Calculated properties

CaPtCuGa2 in I-4m2, (100) surface, 8.2 Å film
functional: HSE06
E_vac − EF: 3.61 eV

intermetallic SrMgAu2Zn2 in #164, (11-20) face, d_slab = 9.0 Å
functional: GGA-PBEsol
E_vac − EF: 3.75 eV

intermetallic Ca2NiCuSn4 in #38, (010) face, d_slab = 10.9 Å
functional: r²SCAN
E_vac − EF: 3.83 eV

calcium gold antimonide (CaAuSb) in #186, (10-10) face, d_slab = 16.1 Å
functional: GGA-PBEsol
E_vac − EF: 4.10 eV

AlTi4C2S in #187, (11-20) face, d_slab = 6.2 Å
functional: r²SCAN
E_vac − EF: 3.54 eV

intermetallic Hf2Rh2Au in #127, (100) face, d_slab = 7.4 Å
functional: GGA-PBEsol
E_vac − EF: 3.97 eV

intermetallic Ta2Mo5 in #166, (0001) face, d_slab = 19.3 Å
functional: v2-sregTM
E_vac − EF: 4.03 eV

scandium niobium germanide (ScNbGe), (001)-oriented film, approximately 7 Å thick, indexed in the ordered unit cell, with As on the outermost Sc sites
functional: HISS+SOC
remark: doubtful
E_vac − EF: 4.58 eV

intermetallic AgAl3 in #129, (100) face, d_slab = 12.9 Å
functional: HSE06
E_vac − EF: 4.12 eV

Ni4AgS8 in F-43m, (001) surface, 4.8 Å film
functional: MS-B86bl
E_vac − EF: 5.59 eV

barium zinc aluminum silicide (BaZnAlSi2) in #119, (100) face, d_slab = 8.9 Å
functional: r²SCAN
E_vac − EF: 3.41 eV

intermetallic Zr4CoNi in #97, (100) face, d_slab = 12.7 Å
functional: GGA-PBEsol
E_vac − EF: 3.09 eV